[RPBE on r2SCAN geometries] trigonal Al3Ni2 [P-3m1], Si in solid solution, rich limits set by the pure elements or spontaneous vacancies, ignoring other compounds (remark: the same calculation in r2SCAN missed its lab check; this route is in doubt): equilibrium Ea for Ni-vacancy-assisted diffusion from the ground-state site, Ni-rich = 6.86 eV, Al-rich equilibrium activation enthalpy of diffusion via V_Ni, with its most stable site as the zero of energy = 2.89 eV
[RPBE on r2SCAN geometries] cubic Ni3Si [Pm-3m], Ga in solid solution, rich limits set by the pure elements or spontaneous vacancies, ignoring other compounds (remark: the same calculation in r2SCAN missed its lab check; this route is in doubt): equilibrium Ea for Ni-vacancy-assisted diffusion from the ground-state site, Ni-rich = 3.46 eV, Si-rich equilibrium activation enthalpy of diffusion via V_Ni, with its most stable site as the zero of energy = 1.54 eV